When the (010) surface plane of orthorhombic Zn5Sc6Si in Cmmm (14.0 Å film) is calculated with PET-OMAD-S (machine-learned potential), the surface energy σ is 1.38 J/m2.
When the Si_i^0 defect in tetragonal PdPt3Zr2Si4 in P-4m2 (40-atom cell) is calculated with r²SCAN (remark: doubtful: a reported test of magnetic order or of stability may not show what is said of it), the displacement d_max of the most displaced host atom is 1.575 Å.
When monoclinic Ag2PdMg4Si in C2/m is calculated with r²SCAN, the density of states N(E) averaged over approximately EF ± 0.4 eV is 0.275 states/eV per atom.
We ran PBEsol on the (001) surface plane of tetragonal MnTiSc2Si2 in P-4m2 (14.1 Å film) and found that its ⟨dNN⟩ is 2.595 Å, its geometric slab thickness excluding atomic radii is 11.72 Å and its shortest nearest-neighbor distance is 2.528 Å.
We ran HSE06 on the (101) surface of Zr2N2O in I4/mmm (11.3 Å film) and found that its CBM depth below vacuum is 2.41 eV.
We ran HSE06 on the Hf_In defect (11-fold site) in trigonal In3Pt2 in P-3m1 (11.1% Hf) and found that its density of states N(E) averaged over approximately EF ± 0.4 eV is 0.223 states/eV per atom.
When the (11-20) surface plane of rhombohedral CsO3Cl in R3m (6.3 Å film) is calculated with r²SCAN, the ionisation energy is 6.61 eV.
When the (110) surface of Pt3Si in C2/m (4.5 Å film) is calculated with r²SCAN, the computed band-gap energy is 0.00 eV.
When a neutral P-on-N antisite (site 1 of 2) in Ga7N2P2As3 in P1 (28-atom cell, from the pure elements) is calculated with HSE06 (remark: doubtful: it includes the strain energy of another functional's geometry), the formation energy E_f is -0.95 eV.
We ran r²SCAN on the V_Ir^0 defect in tetragonal PdIr2Si2 in P4/mbm (40-atom cell, from the pure elements) and found that its formation energy E_f is 1.17 eV.
When the Si_Ga defect in tetragonal GaCu2AgS4 in I-42m (1 in 4) is calculated with SOGGA11 (remark: doubtful: it includes the strain energy of another functional's geometry), the substitution energy E_sub is -0.53 eV.
When the Pb_i^0 defect in orthorhombic Pb8S7Se in Cmmm (32-atom cell, from the pure elements) is calculated with PBEsol, the formation energy E_f is 2.91 eV.
We ran r2SCAN+SOC on the (100) surface plane of tetragonal SnAgBa in P4/nmm (4.9 Å film) and found that its work function Φ is 2.67 eV.
We ran r²SCAN on Sn3C5 in P-43m and found that its ΔEf is 1.15 eV atom⁻¹.
We ran r²SCAN on the (100) surface plane of monoclinic HfCu2S3 in P21/m (12.1 Å film) and found that its surface energy σ is 0.33 J/m2.
We ran BEEF-vdW on the (110) surface plane of cubic AlCo2Si in Fm-3m (7.9 Å film) and found that its net spin moment is 0.00 μ_B/atom.